## the aqueous cleavage of the Si-Ge bond of Si(GeH3)2F-GeH3 (a cluster model of SiGe) by OH⁻, 3 further explicit waters, etchant at 1 mol/L, associative path
r2SCAN-D4/SMD//B3LYP-D4 results
remark: this method missed its lab check; ωB97M-V's barriers for Ge and SiGe are far above those from measured etch rates
ΔG‡ at 25 °C (maximum rise in G from the reactants or any prior minimum): 29.8 kJ mol⁻¹
log10 k (Eyring, per bond, k in s⁻¹, 25 °C, 1 M etchant): 7.6

## breaking of the Ge-O bond in a cluster model of GeO$_2$, Ge(OH)$_2$F-OGe(OH)$_3$, on reaction with H$_3$PO$_4$ in the aqueous phase, 3 additional explicit water molecules, 1 M etchant, associative mechanism
ωB97M-V/C-PCM//B3LYP-D4 results
remark: this method missed its lab check
ΔG‡ at 25 °C (maximum rise in G from the reactants or any prior minimum): 59.2 kJ mol⁻¹
log10 k (Eyring, per bond, k in s⁻¹, 25 °C, 1 M etchant): 2.4

## the aqueous cleavage of the Si-Si bond of Si(SiH3)2(OH)-SiH3 (a cluster model of silicon) by NH2O⁻, 3 further explicit waters, etchant at 1 mol/L, associative path
LC-ωPBE-D3(BJ)/SMD//B3LYP-D4 results
remark: this method missed its lab check
ΔG‡ at 25 °C (maximum rise in G from the reactants or any prior minimum): 56.2 kJ mol⁻¹
log10 k (Eyring, per bond, k in s⁻¹, 25 °C, 1 M etchant): 2.9

## the aqueous cleavage of the Si-F bond of Si(OSiH3)2(OH)-F (a cluster model of fluorinated SiO2) by water (helped by HF), 3 further explicit waters, etchant at 1 mol/L, an alternative to the lowest path found, associative path
ωB97M-V/SMD//B3LYP-D4 results
remark: this method missed its lab check
ΔG‡ at 25 °C (maximum rise in G from the reactants or any prior minimum): 81.8 kJ mol⁻¹

## Ge-Si bond oxidation in an aqueous medium with HO$_2$⁻ as the oxidant (SiGe represented by a Ge(GeH$_3$)(SiH$_3$)(OH)-SiH$_3$ cluster), 3 extra explicit H2O, [etchant] = 1 M, multistep oxidation pathway
ωB97M-V/SMD//B3LYP-D4 results
remark: this method missed its lab check; ωB97M-V's barriers for Ge and SiGe are far above those from measured etch rates
ΔG‡ at 25 °C (maximum rise in G from the reactants or any prior minimum): 45.3 kJ mol⁻¹
log10 k (Eyring, per bond, k in s⁻¹, 25 °C, 1 M etchant): 4.9
log10 k$_{Eyring}$ (second order, per bond, k in L mol⁻¹ s⁻¹, dilute limit, 25 °C): 7.3

## aqueous cleavage of the Si-C bond of Si(OH)3-CH2OH (a cluster model of a low-k film, as made or after a plasma) by water, alt. to lowest path found, associative mechanism, pure H₂O, 3 additional explicit H₂O
r2SCAN-D4/SMD//B3LYP-D4 results
remark: this method missed its lab check
ΔG‡ at 25 °C (maximum rise in G from the reactants or any prior minimum): 160.4 kJ mol⁻¹

## aqueous silicon oxynitride etch step in which water breaks the Si-N bond of the model cluster Si(NHSiH$_3$)(OSiH$_3$)(OH)-NHSiH$_3$ with the help of H$_3$PO$_4$, 3 additional explicit water molecules, 1 M etchant, associative mechanism
ωB97M-V/SMD//B3LYP-D4 results
remark: this method missed its lab check; ωB97M-V's Si-N barriers are far below those from measured etch rates
ΔG‡ at 25 °C (maximum rise in G from the reactants or any prior minimum): 51.2 kJ mol⁻¹
log10 k (Eyring, per bond, k in s⁻¹, 25 °C, 1 M etchant): 3.8
log10 k$_{Eyring}$ (second order, per bond, k in L mol⁻¹ s⁻¹, dilute limit, 25 °C): 3.8

## the aqueous cleavage of the Si-H bond of Si(OH)2F-H by HF2⁻, 3 further explicit waters, etchant at 1 mol/L, associative path
ωB97M-V/C-PCM//B3LYP-D4 results
remark: this method missed its lab check
ΔG‡ at 25 °C (maximum rise in G from the reactants or any prior minimum): 55.6 kJ mol⁻¹
log10 k (Eyring, per bond, k in s⁻¹, 25 °C, 1 M etchant): 3.1

## Ge–H cleavage of GeH$_3$-H by F⁻ (in water), 3 extra explicit H2O, [etchant] = 1 M, direct route, no adduct
DLPNO-CCSD(T)/CBS//B3LYP-D4 plus ωB97M-V/SMD solvation results
remark: this method missed its lab check; ωB97M-V's barriers for Ge and SiGe are far above those from measured etch rates
ΔG‡ at 25 °C (maximum rise in G from the reactants or any prior minimum): 185.4 kJ mol⁻¹
log10 k (Eyring, per bond, k in s⁻¹, 25 °C, 1 M etchant): -19.7

## the aqueous cleavage of the Ge-Si bond of GeH(GeH3)2-SiH3 (a cluster model of SiGe) by OH⁻, 3 further explicit waters, etchant at 1 mol/L, direct path with no adduct
PBE0-D3(BJ)/SMD//B3LYP-D4 results
remark: this method missed its lab check; ωB97M-V's barriers for Ge and SiGe are far above those from measured etch rates
ΔG‡ at 25 °C (maximum rise in G from the reactants or any prior minimum): 125.5 kJ mol⁻¹
log10 k (Eyring, per bond, k in s⁻¹, 25 °C, 1 M etchant): -9.2

## Si-Si bond breaking in Si(SiH$_3$)(SnH$_3$)(OH)-SiH$_3$ (cluster model of SiGeSn, etchant: HF, solvent: water), 3 additional explicit water molecules, 1 M etchant, associative mechanism
ωB97M-V/C-PCM//B3LYP-D4 results
remark: this method missed its lab check; a structure keeps a stray imaginary mode
ΔG‡ at 25 °C (maximum rise in G from the reactants or any prior minimum): 109.0 kJ mol⁻¹
log10 k (Eyring, per bond, k in s⁻¹, 25 °C, 1 M etchant): -6.3

## wet-etch step in which aqueous F⁻ breaks the Si-Sn bond of the SiGeSn cluster model SiF$_3$-SnH$_3$, 3 additional explicit water molecules, 1 M etchant, associative mechanism
PBE0-D3(BJ)/SMD//B3LYP-D4 results
remark: this method missed its lab check; rough, as its top isn't a saddle
ΔG‡ at 25 °C (maximum rise in G from the reactants or any prior minimum): 31.6 kJ mol⁻¹
log10 k (Eyring, per bond, k in s⁻¹, 25 °C, 1 M etchant): 7.3